Computed values

We ran hybrid DFT (HSE06) on rhombohedral ordered Sn₀.₁₂₅Ge₀.₈₇₅Te (R3m) and found that its calculated band gap including spin-orbit coupling is 0.51 eV.